DFT results

Compound & Space group & Method & Shear modulus [GPa] & Young modulus [GPa] \\
\hline
MgRhBi & Cmcm & r2SCAN+rVV10 & 39 & 104 \\
cadmium pyrovanadate & C2/m & r2SCAN meta-GGA & 30 & 81 \\
TmTaOs$_2$ & P4/mmm & r2SCAN meta-GGA & 112 & 285 \\
La$_3$ZnO & Cmcm & r2SCAN meta-GGA & 25 & 66 \\
GeCl & R$\bar{3}$m & r2SCAN+D4 & 11 & 28 \\
PbNd2Si2Se8 & Cc & r2SCAN+rVV10 & 16 & 43 \\
SrPtSn & Pnma & r2SCAN meta-GGA & 31 & 82 \\
CdZnTe$_2$ & I$\bar{4}$2d & r2SCAN+rVV10 & 19 & 49 \\
Zr$_4$CN & C2/m & r2SCAN meta-GGA & 42 & 114 \\
NaZn$_2$AlS$_4$ & Pmn2$_1$ & r2SCAN+rVV10 & 22 & 59 \\
Ag2CdSiTe3Se & Cm & r2SCAN+rVV10 & 14 & 38 \\
RbLa$_3$Te$_4$ & P6$_3$/mmc & r2SCAN+rVV10 & 19 & 48 \\